- trigonal magnesium copper silicide MgCuSi in #157, neutral magnesium antisite on the silicon site (Mg(Si)) (next to 3 Cu and 6 Mg), pure-element reservoirs, 27-atom supercell: DFT (r2SCAN) defect formation energy 0.88 eV
- hexagonal intermetallic CaYPd6 in #187, neutral calcium antisite on the yttrium site (Ca(Y)), pure-element reservoirs, 48-atom supercell: DFT (r2SCAN) defect formation energy 1.51 eV
- RhPtAl2 in Cmmm, neutral Pt vacancy, 32-atom cell, from the pure elements: WC (remark: doubtful: it includes the strain energy of another functional's geometry) defect formation energy 1.74 eV
- tetragonal intermetallic Y3Au2Al in #123, neutral aluminum vacancy (V(Al)), pure-element reservoirs, 24-atom supercell: DFT (PBEsol) defect formation energy 1.48 eV
- triclinic scandium gold oxide Sc3AuO6 in #2, neutral oxygen vacancy (V(O)) (next to 4 Sc), pure-element reservoirs, 30-atom supercell: DFT (PBEsol) defect formation energy 2.98 eV
- rhombohedral rubidium indium bismuth hydride RbInBiH in #160, neutral hydrogen vacancy (V(H)), pure-element reservoirs, 32-atom supercell: DFT-LDA (remark: doubtful: it includes the strain energy of another functional's geometry) defect formation energy 0.63 eV
- Ag2SiTe3 in P21/c, neutral Ag vacancy (site 1 of 2), 24-atom cell, from the pure elements: PET-MAD-S 1.6 (machine-learned potential) defect formation energy 0.47 eV
- rhombohedral Sn3GeSi2N8 in #160, neutral tin antisite on the silicon site (Sn(Si)) (4-fold site), pure-element reservoirs, 28-atom supercell: DFT (PBEsol) defect formation energy 2.14 eV
- monoclinic B6P3AsSb2 in #8, neutral phosphorus antisite on the boron site (P(B)) (next to 4 P), pure-element reservoirs, 36-atom supercell: r²SCAN+SOC defect formation energy 2.79 eV
- monoclinic manganese palladium oxide MnPdO4 in #14, neutral palladium vacancy (V(Pd)), pure-element reservoirs, 36-atom supercell: r²SCAN+rVV10 (remark: doubtful: it includes the strain energy of another functional's geometry) defect formation energy 5.73 eV
- rhombohedral Ga7P6Sb in #160, neutral antimony antisite on the gallium site (Sb(Ga)) (site 4 of 7), pure-element reservoirs, 42-atom supercell: DFT (PBEsol) defect formation energy 2.75 eV
- cubic intermetallic ScNi4Au in #216, neutral nickel vacancy (V(Ni)), pure-element reservoirs, 24-atom supercell: DFT (PBEsol) defect formation energy 1.51 eV
- hexagonal intermetallic Zr2TiAl3 in #194, neutral aluminum antisite on the zirconium site (Al(Zr)), pure-element reservoirs, 36-atom supercell: BEEF-vdW (remark: doubtful: it includes the strain energy of another functional's geometry) defect formation energy 0.93 eV
- monoclinic SnGe2Te3 in #8, neutral tellurium vacancy (V(Te)) (site 1 of 6), pure-element reservoirs, 36-atom supercell: hybrid DFT (HSE06) (remark: doubtful: it includes the strain energy of another functional's geometry) defect formation energy 2.04 eV
- tetragonal intermetallic ZrPd3 in #139, neutral zirconium antisite on the palladium site (Zr(Pd)) (site 2 of 2), 32-site supercell, μ_Zr at the Zr-rich limit: DFT-LDA (remark: doubtful: it includes the strain energy of another functional's geometry) defect formation energy -0.66 eV
- trigonal Pt5SSe8Te in #156, neutral selenium antisite on the platinum site (Se(Pt)) (site 1 of 5), pure-element reservoirs, 45-atom supercell: HSE06+D3(BJ) (remark: doubtful: it includes the strain energy of another functional's geometry) defect formation energy 2.05 eV
- SrAg3Ga in I4mm, neutral Ga interstitial, 25-atom cell, from the pure elements: r²SCAN+SOC (remark: doubtful: it includes the strain energy of another functional's geometry) defect formation energy 0.51 eV
- monoclinic lithium magnesium zirconium selenide Li2MgZrSe4 in #10, neutral zirconium vacancy (V(Zr)), pure-element reservoirs, 32-atom supercell: DFT (r2SCAN) defect formation energy 8.37 eV
- cubic intermetallic Mo3Cr in #223, neutral molybdenum antisite on the chromium site (Mo(Cr)), 32-site supercell, μ_Mo at the Mo-rich limit: DFT (r2SCAN) defect formation energy 0.57 eV
- tetragonal intermetallic YNb2Pd9 in #123, neutral niobium vacancy (V(Nb)), pure-element reservoirs, 24-atom supercell: hybrid DFT (HSE06) (remark: doubtful: it includes the strain energy of another functional's geometry) defect formation energy 0.62 eV
- cubic intermetallic Cu7Sn in #225, neutral copper antisite on the tin site (Cu(Sn)), 32-site supercell, μ_Sn at the Sn-rich limit: DFT (PBEsol) defect formation energy -0.18 eV
- trigonal scandium aluminum nitride ScAl2N3 in #156, neutral scandium antisite on the aluminum site (Sc(Al)) (site 3 of 4), pure-element reservoirs, 48-atom supercell: TPSS (remark: doubtful: it includes the strain energy of another functional's geometry) defect formation energy -0.08 eV
- monoclinic tantalum iridium oxide TaIrO4 in #12, neutral tantalum vacancy (V(Ta)), pure-element reservoirs, 48-atom supercell: TM (remark: doubtful: it includes the strain energy of another functional's geometry) defect formation energy 9.46 eV
- tetragonal intermetallic Fe2CoPt in #119, neutral cobalt antisite on the platinum site (Co(Pt)), pure-element reservoirs, 36-atom supercell: r²SCAN+rVV10 (remark: doubtful: it includes the strain energy of another functional's geometry) defect formation energy 0.74 eV
- rhombohedral intermetallic Sr3Bi2 in #167, neutral bismuth vacancy (V(Bi)), 30-site supercell, μ_Bi at the Bi-rich limit: DFT (PBEsol) defect formation energy 2.90 eV
- monoclinic yttrium scandium indium nitride Y3ScIn4N8 in #8, neutral nitrogen vacancy (V(N)) (next to 4 In and 2 Y), pure-element reservoirs, 32-atom supercell: DFT (r2SCAN) defect formation energy 2.36 eV
- OsO2Cl2, neutral chlorine antisite on the osmium site (Cl(Os)) in a sheet, pure-element reservoirs, 20-atom supercell: hybrid DFT (HSE06) (remark: doubtful: it includes the strain energy of another functional's geometry) defect formation energy 10.44 eV
- orthorhombic scandium silicide Sc3Si in #62, neutral scandium vacancy (V(Sc)) (12-fold site), 32-site supercell, μ_Sc at the Sc-rich limit: hybrid DFT (HSE06) (remark: doubtful: it includes the strain energy of another functional's geometry) defect formation energy 2.93 eV
- tetragonal niobium tungsten oxide NbWO4 in #109, neutral niobium vacancy (V(Nb)), pure-element reservoirs, 36-atom supercell: PET-OMAD-S (machine-learned potential) defect formation energy 3.47 eV
- MgPbSSe in P-6m2, neutral Se-on-Pb antisite, 32-atom cell, from the pure elements: optB88-vdW (remark: doubtful: it includes the strain energy of another functional's geometry) defect formation energy 2.48 eV
- monoclinic In5Al3P7Sb in #6, neutral indium antisite on the phosphorus site (In(P)) (site 7 of 7), pure-element reservoirs, 32-atom supercell: hybrid DFT (HSE06) (remark: doubtful: it includes the strain energy of another functional's geometry) defect formation energy 2.82 eV
- tetragonal intermetallic Mg3TaIr4 in #123, neutral magnesium vacancy (V(Mg)) (site 1 of 3), pure-element reservoirs, 32-atom supercell: DFT (PBEsol) defect formation energy 3.76 eV